Simulation summary

bare RuAl(110), B atom (bonded to 3 Cl) of intact adsorbed BCl3, coverage 1.00 per nm² | r2SCAN+rVV10 (remark: at best metastable, as a reacted form is lower) | B-Cl bond length (min) 1.73 Å | largest bonded B–Cl distance 1.75 Å | height h above the top non-H atom of the adsorbate-free slab 3.5 Å